Calculated properties

* non-crystalline InGaZnO<sub>4</sub> carrying 6.9 OH per nm² of surface, Si atom (in Cl5Si2; bonded to 3 Cl and Si) of the adsorbed product of the step O-H* + Si2Cl6 → O-Si(SiCl3)Cl2* + HCl (SiCl3 = trichlorosilyl), adsorbed at an areal density of 0.86/nm²: r2SCAN+rVV10 (remark: one small patch, and a learned potential made the glass; the surface is metastable, as it has a lower form; the product may have lower forms) shortest Si–Cl bond length 2.04 Å, largest bonded Si–Cl distance 2.05 Å, bond distance R(Si–Si) 2.35 Å, height above the topmost non-hydrogen atom of the adsorbate-free surface 2.1 Å